Computed values

compound	symmetry	system	experiment	theory	remark	result
RbTiOSe	#25	-	-	vdW-DF2	-	magnetization M 0.2 Bohr magnetons per atom
AuSbMo2O8	#3	-	-	PBEsol	-	⟨d⟩ from the Mo site to its 6 NNs 1.946 Å
Zr2Sn2S7Se	P3m1	-	-	PBE+D3(BJ)	-	average electron effective mass 0.62 m₀
ordered Hf0.5Ti0.5O2	#113	uniaxial strain ε = +0.5% along [100]	-	rev-vdW-DF2	doubtful	average electron effective mass 3.93 m₀
MgCl2	#136	-	MgCl2 (R-3m): band gap 9.2 eV	HSE06@PBE	-	theoretical smallest valence-to-conduction band gap at the same k-point 5.959 eV
ordered Ta1.6Nb0.4C	#12	uniaxial strain ε = +4.5% along [100]	-	revPBE	-	near-Fermi-level density of states (DOS, window half-width ≈ 0.4 eV) 0.356 states/eV per atom
ZrPtS4	#10	under biaxial strain of +1.5% in the (100) plane	-	GW (G0W0 from PBE)	-	theoretical energy band gap 1.3 eV
Ge3Si	R-3m	+0.5% biaxial strain in the (0001) plane	-	PET-MAD-S 1.6 (machine-learned potential)	-	mean atomic volume 22 Å³/atom
FePtPdNi	Pmmm	-3.6% biaxial strain in the (010) plane	-	SevenNet-0 (machine-learned potential)	-	strain energy 16.05 meV per atom; mean in-plane stress σ∥ (positive = tensile) -5.705 GPa
anti-NiAs-type NbN	-	under biaxial strain of +3% in the (0001) plane	unstrained NbN (NaCl type, Fm-3m): density 8.4 g/cm³; unstrained NbN (δ (NbN II), hexagonal, P63/mmc): a = 2.968, c = 5.535 Å (X-ray powder diffraction)	r2SCAN	-	a-axis lattice constant 3.058 Å; cell length c 5.501 Å; ρ 7.969 g/cm³; average nearest-neighbor distance ⟨dNN⟩ 2.238 Å; shortest bond length from N to its first coordination sphere 2.238 Å; longest N–neighbour distance in the first coordination sphere 2.238 Å
LiLaVO4	#129	moments aligned ferromagnetically	-	PBE	-	mean atomic volume 12 Å³/atom
PtNi3	Cmmm	+3% shear strain between [010] and [100]	-	PBE	-	near-Fermi-level density of states (DOS, window half-width ≈ 0.2 eV) 1.587 states/eV per atom; spin polarisation in the vicinity of the Fermi level -71.03 %; largest atomic spin magnetic moment 0.818 μB; strain energy 4.410 meV per atom; stress in shear 3.810 GPa